Computed values

[r2SCAN + spin-orbit coupling] iron platinum (FePt) [Pmma]: Fe orbital magnetic moment (spin quantization axis along b) = 0.077 μ_B, Pt orbital magnetic moment (spin quantization axis along b) = 0.097 μ_B, m_L(Fe) with spins along the c direction = 0.091 μ_B, m_L(Pt) with spins along the c direction = 0.090 μ_B
[r2SCAN + spin-orbit coupling] iron cobalt gold nitride FeCo2AuN [P4/mmm]: gold orbital moment m_orb for S ∥ a = 0.047 μ_B
[r2SCAN + spin-orbit coupling] CaMnSn intermetallic [P4/nmm]: m_L(Mn) with spins along the c direction = 0.026 μ_B, manganese orbital moment m_orb for S ∥ a = 0.020 μ_B
[r2SCAN + spin-orbit coupling] VNi3Pt intermetallic [Cm]: orbital magnetic moment of vanadium with spins along [0.96 0 1] = -0.008 μ_B, orbital magnetic moment of platinum with spins along [0.96 0 1] = 0.044 μ_B
[r2SCAN + spin-orbit coupling] thallium chromium telluride TlCrTe2 [P-3m1]: m_L(Tl) with spins along the c direction = 0.014 μ_B, m_L(Cr) with spins along the c direction = 0.023 μ_B, m_L(Te) with spins along the c direction = 0.019 μ_B, chromium orbital moment m_orb for S ∥ a = 0.017 μ_B, tellurium orbital moment m_orb for S ∥ a = 0.016 μ_B
[r2SCAN + spin-orbit coupling] tantalum iron boride TaFe2B2 [I4/mmm]: boron orbital moment m_orb for S ∥ a = -0.004 μ_B
[r2SCAN + spin-orbit coupling] HfZrFe2 intermetallic [P4/mmm]: iron orbital moment m_orb for S ∥ a = 0.015 μ_B
[r2SCAN + spin-orbit coupling] magnesium chromium boride MgCrB4 [Immm]: μ_orb of Cr (spins ∥ [4 −3 0]) = -0.017 μ_B, orbital magnetic moment of chromium with spins along [1 0.44 0] = -0.017 μ_B